{"formula": "CO overlayer on θ-CuAl2(001) with Al termination", "case": "simulation cell of 1.46 nm² in the surface plane", "xc": "RPBE//rev-vdW-DF2", "remark": "not checked against measurements; the surface itself rearranges; lies above a mixture of thinner and denser layers in rev-vdW-DF2", "coverage-averaged adsorption energy at 2.7/nm², per adsorbate, negative when stable [eV]": -0.21, "coverage-averaged adsorption energy at 9.6/nm², per adsorbate, negative when stable [eV]": -0.10, "coverage-averaged adsorption energy at 16.4/nm², per adsorbate, negative when stable [eV]": 0.15}
{"formula": "CO adlayer/C49-TiSi2(021) (Si-terminated, a < c < b)", "case": "simulation cell of 1.36 nm² in the surface plane", "xc": "rev-vdW-DF2", "remark": "not checked against measurements", "coverage-averaged adsorption energy at 0.7/nm², per adsorbate, negative when stable [eV]": -1.13, "coverage-averaged adsorption energy at 2.2/nm², per adsorbate, negative when stable [eV]": -1.15, "coverage-averaged adsorption energy at 3.7/nm², per adsorbate, negative when stable [eV]": -1.16, "coverage-averaged adsorption energy at 5.9/nm², per adsorbate, negative when stable [eV]": -1.14, "coverage-averaged adsorption energy at 7.4/nm², per adsorbate, negative when stable [eV]": -1.12, "coverage-averaged adsorption energy at 9.6/nm², per adsorbate, negative when stable [eV]": -0.94}
{"formula": "overlayer of PF3 species on the NiSi(010) slab terminated by both Ni and Si atoms (bulk axes b < a < c)", "case": "simulation cell of 1.16 nm² in the surface plane", "xc": "optB88-vdW//rev-vdW-DF2", "remark": "not checked against measurements", "coverage-averaged adsorption energy at 0.9/nm², per adsorbate, negative when stable [eV]": -1.04, "coverage-averaged adsorption energy at 1.7/nm², per adsorbate, negative when stable [eV]": -1.06, "coverage-averaged adsorption energy at 2.6/nm², per adsorbate, negative when stable [eV]": -1.08, "coverage-averaged adsorption energy at 3.5/nm², per adsorbate, negative when stable [eV]": -1.05, "coverage-averaged adsorption energy at 6.1/nm², per adsorbate, negative when stable [eV]": -0.80}
{"formula": "an adlayer of AlF on Mo(111)", "case": "1.2 nm² cell", "xc": "r²SCAN+rVV10//rev-vdW-DF2", "remark": "not checked against measurements; at best metastable in rev-vdW-DF2", "coverage-averaged adsorption energy at 12.5/nm², per adsorbate, negative when stable [eV]": -3.53}
{"formula": "adsorbate layer of AlCl on Al3Ta(110) with Al termination", "case": "simulation cell of 1.4 nm² in the surface plane", "xc": "optB88-vdW//rev-vdW-DF2", "remark": "not checked against measurements; lies above a mixture of thinner and denser layers in rev-vdW-DF2", "coverage-averaged adsorption energy at 2.9/nm², per adsorbate, negative when stable [eV]": -1.76}
{"formula": "adsorbate layer of N(CH3)3 on Al3Ti(110) with Al termination", "case": "simulation cell of 1.4 nm² in the surface plane", "xc": "r²SCAN+rVV10//rev-vdW-DF2", "remark": "not checked against measurements", "coverage-averaged adsorption energy at 0.7/nm², per adsorbate, negative when stable [eV]": -1.13, "coverage-averaged adsorption energy at 1.4/nm², per adsorbate, negative when stable [eV]": -1.07, "coverage-averaged adsorption energy at 2.1/nm², per adsorbate, negative when stable [eV]": -0.99}
{"formula": "an adlayer of dmbd on Ru(10-11)", "case": "1.59 nm² cell, dmbd: 2,3-dimethylbutadiene", "xc": "RPBE//rev-vdW-DF2", "remark": "not checked against measurements", "coverage-averaged adsorption energy at 0.6/nm², per adsorbate, negative when stable [eV]": -1.06, "coverage-averaged adsorption energy at 1.3/nm², per adsorbate, negative when stable [eV]": -0.78, "coverage-averaged adsorption energy at 1.9/nm², per adsorbate, negative when stable [eV]": -0.78, "coverage-averaged adsorption energy at 2.5/nm², per adsorbate, negative when stable [eV]": -0.64, "coverage-averaged adsorption energy at 3.2/nm², per adsorbate, negative when stable [eV]": 0.03, "coverage-averaged adsorption energy at 3.8/nm², per adsorbate, negative when stable [eV]": 0.51}
{"formula": "NH3 on CoSi2(110) with mixed Co/Si termination", "case": "simulation cell of 1.21 nm² in the surface plane", "xc": "r²SCAN+rVV10//rev-vdW-DF2", "remark": "not checked against measurements; at best metastable in rev-vdW-DF2; the program warned about an electronic state", "coverage-averaged adsorption energy at 6.6/nm², per adsorbate, negative when stable [eV]": -0.51}
{"formula": "CH3 adsorbed on Rh(111)", "case": "simulation cell of 1.01 nm² in the surface plane", "xc": "optB88-vdW//rev-vdW-DF2", "remark": "a forced packing, past saturation", "coverage-averaged adsorption energy at 10.9/nm², per adsorbate, negative when stable [eV]": -1.53, "coverage-averaged adsorption energy at 11.9/nm², per adsorbate, negative when stable [eV]": -1.34}
{"formula": "NO adsorbed on Ir(111)", "case": "simulation cell of 1.03 nm² in the surface plane", "xc": "RPBE//rev-vdW-DF2", "coverage-averaged adsorption energy at 1.0/nm², per adsorbate, negative when stable [eV]": -1.55, "coverage-averaged adsorption energy at 3.9/nm², per adsorbate, negative when stable [eV]": -1.49, "coverage-averaged adsorption energy at 5.8/nm², per adsorbate, negative when stable [eV]": -1.51, "coverage-averaged adsorption energy at 7.8/nm², per adsorbate, negative when stable [eV]": -1.47, "coverage-averaged adsorption energy at 9.7/nm², per adsorbate, negative when stable [eV]": -1.40, "coverage-averaged adsorption energy at 11.6/nm², per adsorbate, negative when stable [eV]": -1.34}
{"formula": "layer of CO adsorbed on the scandium/silicon-terminated (010) facet of ScSi (indexed with c < a < b)", "case": "simulation cell of 1.16 nm² in the surface plane", "xc": "rev-vdW-DF2", "remark": "not checked against measurements; the surface itself rearranges; at best metastable in rev-vdW-DF2; the program warned about an electronic state; may be far too high, as forms that rebuild the surface were set aside", "coverage-averaged adsorption energy at 14.6/nm², per adsorbate, negative when stable [eV]": -0.82}
{"formula": "an adlayer of iPr-dad on Al/Co-terminated CoAl(110)", "case": "1.6 nm² cell, iPr-dad: 1,4-diisopropyl-1,4-diazabutadiene", "xc": "optB88-vdW//rev-vdW-DF2", "remark": "not checked against measurements; a forced packing, past saturation", "coverage-averaged adsorption energy at 2.5/nm², per adsorbate, negative when stable [eV]": -1.82}
{"formula": "CH3 adsorbed on Ni(111)", "case": "simulation cell of 0.85 nm² in the surface plane", "xc": "rev-vdW-DF2", "remark": "not checked against measurements; the surface itself rearranges; a forced packing, past saturation", "coverage-averaged adsorption energy at 11.8/nm², per adsorbate, negative when stable [eV]": -1.36}
{"formula": "adlayer of dmbd on Al-terminated RuAl(100)", "case": "1.61 nm² cell, dmbd: 2,3-dimethylbutadiene", "xc": "optB88-vdW//rev-vdW-DF2", "remark": "not checked against measurements", "coverage-averaged adsorption energy at 0.6/nm², per adsorbate, negative when stable [eV]": -2.09, "coverage-averaged adsorption energy at 1.2/nm², per adsorbate, negative when stable [eV]": -2.14, "coverage-averaged adsorption energy at 1.9/nm², per adsorbate, negative when stable [eV]": -2.07, "coverage-averaged adsorption energy at 2.5/nm², per adsorbate, negative when stable [eV]": -1.95}
{"formula": "CH3 on NiAl(110) with mixed Al/Ni termination", "case": "simulation cell of 0.94 nm² in the surface plane", "xc": "RPBE//rev-vdW-DF2", "remark": "not checked against measurements; the surface itself rearranges; at best metastable in rev-vdW-DF2; a forced packing, past saturation", "coverage-averaged adsorption energy at 12.8/nm², per adsorbate, negative when stable [eV]": -0.41}
{"formula": "an adlayer of CH3 on Si-terminated hexagonal MoSi2(10-11)", "case": "1.07 nm² cell", "xc": "rev-vdW-DF2", "remark": "not checked against measurements; the surface itself rearranges", "coverage-averaged adsorption energy at 8.4/nm², per adsorbate, negative when stable [eV]": -2.22, "coverage-averaged adsorption energy at 9.4/nm², per adsorbate, negative when stable [eV]": -2.13, "coverage-averaged adsorption energy at 11.2/nm², per adsorbate, negative when stable [eV]": -1.92}
{"formula": "layer of adsorbed CO on the Si-terminated IrSi(011) slab (axes labelled so that b < a < c)", "case": "simulation cell of 1.57 nm² in the surface plane", "xc": "optB88-vdW//rev-vdW-DF2", "remark": "not checked against measurements; the surface itself rearranges; a forced packing, past saturation", "coverage-averaged adsorption energy at 14.0/nm², per adsorbate, negative when stable [eV]": -0.65}
{"formula": "an adlayer of CH3 on Si-terminated tetragonal WSi2(112)", "case": "1.24 nm² cell", "xc": "rev-vdW-DF2", "remark": "not checked against measurements", "coverage-averaged adsorption energy at 0.8/nm², per adsorbate, negative when stable [eV]": -2.90, "coverage-averaged adsorption energy at 3.2/nm², per adsorbate, negative when stable [eV]": -2.84, "coverage-averaged adsorption energy at 4.8/nm², per adsorbate, negative when stable [eV]": -2.78}
{"formula": "adlayer of dmbd on Ru/Si-terminated CsCl-type RuSi(110)", "case": "1.7 nm² cell, dmbd: 2,3-dimethylbutadiene", "xc": "r²SCAN+rVV10//rev-vdW-DF2", "remark": "not checked against measurements", "coverage-averaged adsorption energy at 0.6/nm², per adsorbate, negative when stable [eV]": -1.61, "coverage-averaged adsorption energy at 1.2/nm², per adsorbate, negative when stable [eV]": -1.54, "coverage-averaged adsorption energy at 1.8/nm², per adsorbate, negative when stable [eV]": -1.37, "coverage-averaged adsorption energy at 2.4/nm², per adsorbate, negative when stable [eV]": -1.18}
{"formula": "CH3 on Ti5Si3(0001) with mixed Si/Ti termination", "case": "simulation cell of 1.44 nm² in the surface plane", "xc": "RPBE//rev-vdW-DF2", "remark": "not checked against measurements; the surface itself rearranges; at best metastable in rev-vdW-DF2; its magnetic state may differ from rev-vdW-DF2's", "coverage-averaged adsorption energy at 11.1/nm², per adsorbate, negative when stable [eV]": -0.93}
{"formula": "Zn-covered W(110) surface (atomic Zn adlayer)", "case": "simulation cell of 1.14 nm² in the surface plane", "xc": "optB88-vdW//rev-vdW-DF2", "remark": "not checked against measurements; lies above a mixture of thinner and denser layers in rev-vdW-DF2", "coverage-averaged adsorption energy at 2.6/nm², per adsorbate, negative when stable [eV]": -1.52, "coverage-averaged adsorption energy at 5.3/nm², per adsorbate, negative when stable [eV]": -1.61, "coverage-averaged adsorption energy at 7.9/nm², per adsorbate, negative when stable [eV]": -1.66, "coverage-averaged adsorption energy at 10.5/nm², per adsorbate, negative when stable [eV]": -1.71, "coverage-averaged adsorption energy at 16.7/nm², per adsorbate, negative when stable [eV]": -1.58}
{"formula": "CO adsorbed on Al-terminated γ-TiAl(110)", "case": "simulation cell of 1.37 nm² in the surface plane", "xc": "rev-vdW-DF2", "remark": "not checked against measurements", "coverage-averaged adsorption energy at 0.7/nm², per adsorbate, negative when stable [eV]": -1.60, "coverage-averaged adsorption energy at 2.9/nm², per adsorbate, negative when stable [eV]": -1.68, "coverage-averaged adsorption energy at 4.4/nm², per adsorbate, negative when stable [eV]": -1.46, "coverage-averaged adsorption energy at 5.8/nm², per adsorbate, negative when stable [eV]": -1.37, "coverage-averaged adsorption energy at 7.3/nm², per adsorbate, negative when stable [eV]": -1.28, "coverage-averaged adsorption energy at 8.8/nm², per adsorbate, negative when stable [eV]": -1.20}
{"formula": "layer of adsorbed CO on the Si-terminated PtSi(011) slab (axes labelled so that b < a < c)", "case": "simulation cell of 1.58 nm² in the surface plane", "xc": "RPBE//rev-vdW-DF2", "remark": "not checked against measurements; the surface itself rearranges; at best metastable in rev-vdW-DF2", "coverage-averaged adsorption energy at 7.6/nm², per adsorbate, negative when stable [eV]": -0.20, "coverage-averaged adsorption energy at 10.8/nm², per adsorbate, negative when stable [eV]": 0.12}
{"formula": "an adlayer of NH3 on Si-terminated Mo5Si3(110)", "case": "1.01 nm² cell", "xc": "optB88-vdW//rev-vdW-DF2", "remark": "not checked against measurements", "coverage-averaged adsorption energy at 1.0/nm², per adsorbate, negative when stable [eV]": -0.92, "coverage-averaged adsorption energy at 2.0/nm², per adsorbate, negative when stable [eV]": -0.87, "coverage-averaged adsorption energy at 3.0/nm², per adsorbate, negative when stable [eV]": -0.81, "coverage-averaged adsorption energy at 4.0/nm², per adsorbate, negative when stable [eV]": -0.62, "coverage-averaged adsorption energy at 5.0/nm², per adsorbate, negative when stable [eV]": -0.46}